Simulation summary

| crystal | symmetry | case | method | N(E) within ~0.4 eV of EF [states/eV per atom] |
|---|---|---|---|---|
| trigonal Al3As2Sb | P-3m1 | P-3m1 ordered phase, 33% dissimilar pairs | DFT (PBEsol) | 0.319 |